Simulation summary

r²SCANh predicts that Cd2OS (P3m1, no. 156) (P = 1 GPa) has a calculated minimum direct band gap of 0.492 eV.

LDA predicts that BaZn2GeAl (I4mm, no. 107) has a calculated energy gap of 0.00 eV.

r²SCAN predicts that HgCdZn6Se8 (P-42m, no. 111) has a CBM effective mass of 0.11 m₀.

PBEsol predicts that Sc3Ru2Zn (P4/mmm, no. 123) has an electron-phonon resistivity at 300 K of 12.1 uOhm cm.

MGGAC gives Co2PdSn4 (R-3m) (+0.75% biaxial strain in the (0001) plane) an electronic density of states near the Fermi level (within about 0.2 eV) of 0.578 states/eV per atom.

r²SCAN gives HfTiCu (I4mm, no. 107) (uniaxially strained by -3% along [100]) an electronic density of states near the Fermi level (within about 0.2 eV) of 0.465 states/eV per atom, an average Fermi velocity of 3.781 10⁵ m/s, a strain energy of 7.117 meV atom⁻¹ and a σ (uniaxial, tension positive) of -4.806 GPa.

BEEF-vdW predicts that TiNi4Ga (F-43m) has an electronic density of states near the Fermi level (within about 0.2 eV) of 0.959 states/eV per atom.

HSE06 predicts that In4GaAs3Sb2 (R3m, no. 160) (P = 3 GPa) has a calculated energy gap of 0.00 eV.